{"compound": "(010)-oriented orthorhombic VNb2ScB4 surface", "space_group": "Amm2", "system": "5.0 Å film", "method": "PBE", "mean distance to the nearest neighbour [Å]": 2.035, "distance between the film's outermost nuclei [Å]": 3.737, "shortest distance between two atoms [Å]": 1.732}
{"compound": "(100)-oriented orthorhombic NiPdSi2 surface", "space_group": "Pmn21", "system": "8.5 Å film", "method": "PBE", "mean distance to the nearest neighbour [Å]": 2.314, "distance between the film's outermost nuclei [Å]": 6.731, "shortest distance between two atoms [Å]": 2.230}